r²SCAN predicts that RuW2O6 [P42/mnm] has a calculated density of 9.56 g cm⁻³, an energy above the convex hull of competing phases of 195 meV/atom and a cohesive energy of 6.22 eV/atom.
r²SCAN gives GdCd11AsO8S3 [P1] an E_form of -1.14 eV/atom.
HSE06 predicts that Tl2PbTiO4 [Pmn21] has a theoretical VBM–CBM gap of 2.57 eV.
r2SCAN+rVV10 predicts that Ag3InF6 [R3] has a magnetization M of 0.00 μB per atom.
r²SCAN gives Ru2ZrAl [P4/mmm] a shear modulus of elasticity of 93 GPa and a Young's modulus of 242 GPa.
r2SCAN+U predicts that the (100) surface of MnSc2O4 [Fd-3m] has an ionization energy of 4.60 eV.
r2SCAN+rVV10 gives RbBa2YTe4 [Cmmm] an E_form of -1.86 eV/atom.
r²SCAN predicts that the (11-2) surface of BaSrBiTaO6 [Pc] has a surface energy of 0.73 J/m².
r²SCAN gives Ni2PdGe2 [P4/nmm] an E_form of -0.19 eV/atom.
r2SCAN+rVV10 predicts that germanium diselenide [P42/nmc] has a surface energy weighted by Wulff facet area fractions of 0.27 J/m², a relative area of the most exposed facet family in the Wulff construction of 51 %, a flatness of the equilibrium crystal habit of 2.88, an elongation of the Wulff polyhedron of 1, a particle sphericity from the Wulff construction of 0.77 and a ΔEf (5 nm particle) of -0.206 eV/atom.
HSE06 predicts that CaMg3O4 [P63/mmc] has a theoretical VBM–CBM gap of 5.84 eV.
r2SCAN+rVV10 predicts that TlMo3Re3Te6Se2 [R3] has a magnetization M of 0.00 μB per atom.
r²SCAN predicts that the (0001) surface of ReTc3O [P-3m1] has an electron work function of 7.25 eV.
r²SCAN gives HfZr3O8 [P1] a shear modulus of elasticity of 109 GPa and a Young's modulus of 280 GPa.
r²SCAN gives CsRbIn2S4 [C2/c] an atomic volume of 31.4 A^3/atom.
r2SCAN+rVV10 predicts that Ni2Pd4AgAu3 [C2/m] (remark: the magnetic order is undecided) has a maximum magnetic moment on an individual atom of 1.16 μB, a saturation magnetic polarisation Js of 0.23 T, an abs((N_↑ − N_↓)/(N_↑ + N_↓)) at EF of 41 % and a ferromagnetic stabilization energy relative to the lowest competing magnetic order of 1 meV per magnetic atom.
r2SCAN+rVV10 predicts that W2TeI2 (100) [Cmcm] has an ionization energy of 4.18 eV.
r2SCAN+rVV10 predicts that TiSi2N4 [P-3m1] has an E_form of -1.39 eV/atom.
HSE06 gives Sc3InO6 [Ibca] a theoretical smallest valence-to-conduction band separation at the same k-point of 5.01 eV and a calculated density of 4.71 g cm⁻³.
r²SCAN predicts that the (110) surface of TiVN [I-4m2] has a surface energy of 2.38 J/m².
DD-r2SCANH with spin-orbit coupling predicts that chalcopyrite BeSiAs2 [I-42d] has a theoretical VBM–CBM gap of 1.69 eV.
r²SCAN predicts that Mn4Al3Sn [P4/nmm] has a calculated density of 5.45 g cm⁻³, an energy above the convex hull of competing phases of 166 meV/atom, a cohesive energy of 3.46 eV/atom and a D(EF) of 0.65 per eV per atom.
r²SCAN gives potassium aluminate [Pna21] a calculated density of 2.80 g cm⁻³, an energy above the convex hull of competing phases of 7 meV/atom and a cohesive energy of 5.33 eV/atom.
r²SCAN gives Ta4Co8Ga3Al [Pm-3m] a bulk elastic modulus of 218 GPa.
G0W0 from r2SCAN predicts that NaCaHO [Pm] (start: r²SCAN) has a smallest direct quasiparticle gap from G0W0 on top of r2SCAN of 6.45 eV and an offset of the smallest direct gap above the band gap in G0W0 starting from r2SCAN of 0.07 eV.
r²SCAN gives Y2MgRe3 [P63/mmc] a magnetization M of 0.00 μB per atom.
r²SCAN gives HgZn4S5 [I-4] an E_form of -0.82 eV/atom.
r2SCAN+rVV10 gives TlF3·H2O [Cm] a magnetization M of 0.00 μB per atom.
r²SCAN gives Hf3Zr3W4N6S8Br4F2 [R3] a bulk elastic modulus of 35 GPa.
r2SCAN+rVV10 predicts that Sr3SnS [Pnma] has a shear modulus of elasticity of 19 GPa and a Young's modulus of 49 GPa.
r²SCAN gives ZnSc3InGa4TiO15 [P21] an electronic part of the relative permittivity at the r²SCAN level of 4.41.
HSE06+D3 predicts that CuBS2 [I-42d] has an E_form of -0.49 eV/atom.